PET-OMat-S+D3(BJ) (machine-learned potential) run on Cr2S3Se (P3m1), +0.5% biaxial strain in the (0001) plane finished: cell volume per atom = 16.1 Å³ per atom